| Formula | System | Functional | Remark | Result |
|---|---|---|---|---|
| Q³ α-cristobalite SiO2(101) surface (4.9 SiOH nm⁻²) | band of the bend of OH bonded to Hf (mixed with the bend of OH bonded to Hf and Si; Hf-O stretch of OH bonded to Hf; the lower in wavenumber of 2 such; one mode per cell) at the reacting site after the step Hf-O-H* + SiMe3(NMe2) → Hf-O-SiMe3* + HNMe2 (earlier: HfCl4 binds at O-H and loses Cl as HCl, then H2O replaces the grafted group's Cl with OH, releasing HCl (three times)), 1.6 nm² surface cell | DFT-PBEsol | such values missed their lab check in r2SCAN+rVV10; another conformer than in r2SCAN+rVV10; the product may have lower forms; less sure, as it couples to atoms that were held | band position (harmonic approximation) 546 cm^-1 |
| β-Si3N4(0001) functionalized with NH2 at 6.0/nm² and NH at 6.0/nm² | band of the scissor of NH2 bonded to Hf and Si (2 modes per cell) at the reacting site after the step N-H* + N-HfCl3* → (N)2HfCl2* + HCl (earlier: HfCl4 binds at N-H and loses Cl as HCl), 1.5 nm² surface cell | r2SCAN+rVV10 | such values missed their lab check in r2SCAN+rVV10; the product may have lower forms | harmonic band position averaged over modes with intensities as weights 1558 cm^-1; vibrational wavenumber in the harmonic approximation with hydrogen exchanged for deuterium 1154 cm^-1 |
| hydroxylated m-HfO2(001) with 7.6 bridging OH/nm² | band of the bend of OH bonded to two Hf and Mo (the higher in wavenumber of 2 such; one mode per cell) at the reacting site before the step O-H* + O-MoO2Cl* → (O)2MoO2* + HCl (earlier: MoO2Cl2 binds at O-H and loses Cl as HCl), 1.1 nm² surface cell | rev-vdW-DF2 | such values missed their lab check in r2SCAN+rVV10 | band position (harmonic approximation) 776 cm^-1 |
| amorphous InGaZnO4 with 6.9 OH per nm² | band of the rock of SiH2 bonded to two O (mixed with the skeletal bend at SiH2 bonded to two O; one mode per cell) at the reacting site after the step O-SiH2(NEt2)* + H2O → O-SiH2(OH)* + HNEt2 (earlier: SiH2(NEt2)2 binds at O-H and loses NEt2 as HNEt2), 1.2 nm² cell | DFT-PBEsol | such values missed their lab check in r2SCAN+rVV10; one small patch, and a learned potential made the glass; the product may have lower forms | band position (harmonic approximation) 704 cm^-1 |